DFT results

With r2SCAN+rVV10, we obtain for a bilayer heterojunction with a PtS₂ top layer and a polar CuBiP₂S₆ bottom layer (√3×√3 on 1×1 cells, rotated by 30°, the polar layer strained to fit) (remark: not checked against measurements) an isotropic in-plane strain imposed on the CuBiP₂S₆ layer of -2.25 %, a magnitude of the vacuum-level difference across a freestanding CuBiP₂S₆ layer on this lattice of 0.274 V and an isotropic in-plane strain imposed on the PtS₂ layer of 0.00 %.